Simulation summary

PET-OMat-S (machine-learned potential) run on In4Ga3Sb3As4 [R3m, #160] finished: softest optical mode frequency at q = 0 (negative if unstable) = 22.78 cm⁻¹
DFT (LDA) run on Cu2AlGaTe4 [I-4] finished: softest optical mode frequency at q = 0 (negative if unstable) = 59.14 cm⁻¹
DFT-PBEsol run on Pb7S2SeTe4 [R3m] finished: softest optical mode frequency at q = 0 (negative if unstable) = 23.22 cm⁻¹, lattice thermal conductivity (κ_xx + κ_yy + κ_zz)/3 at 300 K = 1.074 W m-1 K-1, in-plane (⊥ c) lattice thermal conductivity at 300 K = 1.033 W m-1 K-1, lattice thermal conductivity κ_L along c at 300 K = 1.155 W m-1 K-1, isotopically pure lattice thermal conductivity κ_pure at 300 K, averaged over x, y and z = 1.075 W m-1 K-1
DFT-r2SCAN run on Au10CoNi [I4/mmm, #139] (remark: not the ground state) finished: softest optical mode frequency at q = 0 (negative if unstable) = 33.73 cm⁻¹
DFT-r2SCAN run on MgZrRu4 [F-43m, #216] finished: softest optical mode frequency at q = 0 (negative if unstable) = 57.68 cm⁻¹
DFT-r2SCAN run on AuAlSe2 [I-42d, #122] finished: softest optical mode frequency at q = 0 (negative if unstable) = -28.87 cm⁻¹
DFT-r2SCAN run on Ga4AsBi3 [P-43m, #215] finished: softest optical mode frequency at q = 0 (negative if unstable) = 40.54 cm⁻¹
MACE-MPA-0 (machine-learned potential) run on V7Rh [Im-3m, #229] finished: softest optical mode frequency at q = 0 (negative if unstable) = 137.5 cm⁻¹
DFT-PBEsol run on LiLuZn [P-62m, #189] finished: softest optical mode frequency at q = 0 (negative if unstable) = 83.19 cm⁻¹
MACE-MPA-0 (machine-learned potential) run on CsTaO3 [R-3] finished: softest optical mode frequency at q = 0 (negative if unstable) = 53.05 cm⁻¹
DFT-r2SCAN run on Ti3S [R-3c, #167] finished: softest optical mode frequency at q = 0 (negative if unstable) = 23.48 cm⁻¹
PET-MAD-S 1.6 (machine-learned potential) run on Hf3Ti2In [Cmmm, #65], 6 GPa finished: softest optical mode frequency at q = 0 (negative if unstable) = 107.0 cm⁻¹